Calculated properties

We ran AM05 on Sn₈Ni₂AuPd (I4/mmm) and found that its DOS within ~0.4 eV of E_F is 0.421 states/eV per atom and its ΔH_mix relative to PdNiSn₄ (P4/mmm) and AuNiSn₄ (P4/mmm) is 1.574 meV/atom.

We ran TM on YAgAuIn (I-4m2) and found that its DOS within ~0.4 eV of E_F is 0.363 states/eV per atom and its ΔH_mix relative to YAg₂In (Fm3̄m) and YAu₂In (Fm3̄m) is -11.41 meV/atom.

We ran SCAN+rVV10 on CaCo2SiSb (Fmm2) and found that its DOS within ~0.4 eV of E_F is 0.552 states/eV per atom.

When Ba2SrLa3Ca6 (I4mm) (-1.5% biaxial strain in the (110) plane) is calculated with GGA-PBEsol, the DOS within ~0.4 eV of E_F is 1.492 states/eV per atom, the strain-induced change in total energy is 1.165 meV/atom and the avg. in-plane stress (+ = tension) is -0.300 GPa.

When HfTaN (P4/nmm) is calculated with BEEF-vdW, the DOS within ~0.4 eV of E_F is 0.485 states/eV per atom.

When CsCl-type RuZr is calculated with rSCAN, the DOS within ~0.4 eV of E_F is 0.320 states/eV per atom.

When WTe₃Se₈ (R3̄m) (at 1 gigapascals) is calculated with r2SCAN+rVV10 (remark: doubtful), the DOS within ~0.4 eV of E_F is 0.355 states/eV per atom.

We ran SG4 on AgLiPd₂Zr₂ (Amm2) and found that its DOS within ~0.4 eV of E_F is 0.564 states/eV per atom.

We ran HSE on Fe2CoNiPd4P4 (I-42m) and found that its DOS within ~0.4 eV of E_F is 0.225 states/eV per atom.

We ran LDA on IrPt5 (P2/m) and found that its DOS within ~0.4 eV of E_F is 1.405 states/eV per atom.

When Ti3As4 (Pnma) is calculated with r²SCAN, the DOS within ~0.4 eV of E_F is 0.513 states/eV per atom.

When TaNb2Cu6In3 (Cmmm) is calculated with HISS, the DOS within ~0.4 eV of E_F is 0.332 states/eV per atom.

We ran BEEF-vdW on A15 Mo3Si (Pm-3n) and found that its DOS within ~0.4 eV of E_F is 0.480 states/eV per atom.

When Sr2MgIn3 (Cm) is calculated with r²SCAN, the DOS within ~0.4 eV of E_F is 0.389 states/eV per atom.

When Ni₂Co₄Li₃Ge₃ (Imm2) is calculated with r²SCAN, the DOS within ~0.4 eV of E_F is 0.378 states/eV per atom, the maximum zone-centre phonon frequency ω_max of the modelled cell is 499.8 cm^-1 and the ΔH_mix relative to LiCo₂Ge (Fm3̄m) and LiNi₂Ge (Fm3̄m) is -14.15 meV/atom.

When WPt (P-1) is calculated with HSE12s, the DOS within ~0.4 eV of E_F is 0.458 states/eV per atom.

We ran optB88-vdW on Mn5Fe3 (R32) and found that its DOS within ~0.4 eV of E_F is 1.684 states/eV per atom, its spin polarization near the Fermi level is 25.05 % and its maximum site-projected spin moment is 2.214 μB.

When PtMoTiHf (I4/mmm) is calculated with HISS, the DOS within ~0.4 eV of E_F is 0.464 states/eV per atom, the maximum zone-centre phonon frequency ω_max of the modelled cell is 279.7 cm^-1 and the ΔH_mix relative to Hf₂MoPt (P4/mmm) and Ti₂MoPt (P4/mmm) is 34.44 meV/atom.

We ran r2SCAN-L on In2Al4N3As3 (P3m1) and found that its DOS within ~0.4 eV of E_F is 0.071 states/eV per atom.

We ran HSE on W₃Mo₃Nb₄Ta₂ (Cm) and found that its DOS within ~0.4 eV of E_F is 0.627 states/eV per atom and its ΔH_mix relative to TaNb₂Mo₃ (P2/m) and TaNb₂W₃ (P2/m) is -1.671 meV/atom.

We ran HSE on FePtNi2 (F222) and found that its DOS within ~0.4 eV of E_F is 0.286 states/eV per atom, its spin polarization near the Fermi level is -34.88 % and its maximum site-projected spin moment is 3.572 μB.

We ran LDA on Al (R3̄m) and found that its DOS within ~0.4 eV of E_F is 0.245 states/eV per atom.

When ZnCdAs4 (P2/m) is calculated with GGA-PBEsol, the DOS within ~0.4 eV of E_F is 0.389 states/eV per atom, the maximum zone-centre phonon frequency ω_max of the modelled cell is 202.6 cm^-1 and the ΔH_mix relative to CdAs₂ (P3̄m1) and ZnAs₂ (P3̄m1) is 12.87 meV/atom.

When A15 Nb is calculated with MS-B86bl, the DOS within ~0.4 eV of E_F is 1.353 states/eV per atom.

When PtCoSi₄ (P4/mmm) is calculated with LDA (remark: doubtful), the DOS within ~0.4 eV of E_F is 0.249 states/eV per atom.

We ran r2SCAN+rVV10 on Co₂RuFeZr₂Sc₂ (I4mm) and found that its DOS within ~0.4 eV of E_F is 0.430 states/eV per atom and its ΔH_mix relative to ScZrRuCo (P4mm) and ScZrFeCo (P4mm) is 7.029 meV/atom.

We ran GGA-PBEsol on VMo (P4/nmm) (4 + 4 superlattice) and found that its DOS within ~0.4 eV of E_F is 0.913 states/eV per atom.

We ran LAK on MgPd2Al (P4/mmm) and found that its DOS within ~0.4 eV of E_F is 0.350 states/eV per atom.

When ordered Eu₅Mg₀.₅Cd₀.₅ (I4/mmm) is calculated with v2-sregTM, the DOS within ~0.4 eV of E_F is 3.541 states/eV per atom, the spin polarization near the Fermi level is 74.60 % and the maximum site-projected spin moment is 6.704 μB.

When Y4Sn3Ge (Cm) is calculated with HSE, the DOS within ~0.4 eV of E_F is 0.430 states/eV per atom, the maximum zone-centre phonon frequency ω_max of the modelled cell is 192.4 cm^-1 and the ΔH_mix relative to YSn (Cmcm) and YGe (Cmcm) is 24.89 meV/atom.

When W2NbMo (P-1) is calculated with r2SCAN+SOC, the DOS within ~0.4 eV of E_F is 0.424 states/eV per atom and the ΔH_mix relative to WMo (P21/m) and WNb (P21/m) is -47.35 meV/atom.

We ran rMS-RPBEl on AlWNbTi (I4/mmm) and found that its DOS within ~0.4 eV of E_F is 0.593 states/eV per atom and its ΔH_mix relative to Ti₂WAl (P4/mmm) and Nb₂WAl (P4/mmm) is -23.98 meV/atom.